Simulation summary

SrMg₂As₂ (space group P3̄m1, No. 164), (112̄0) face, slab thickness = 13.2 Å | PBEsol | surface energy 0.85 J/m²